DFT results

crystal; space group; method; result
hexagonal tungsten hafnium sulfide W3HfS8; No. 187; vdW-DF-cx; density of states within about 0.4 eV of the Fermi level 0.104 states/eV per atom
orthorhombic titanium vanadium niobium oxide TiV2NbO8; No. 35; r²SCAN+rVV10; "density of states within about 0.4 eV of the Fermi level 0.283 states/eV per atom; spin polarisation near the Fermi level 99.72 %; largest spin moment on one atom 1.506 μB"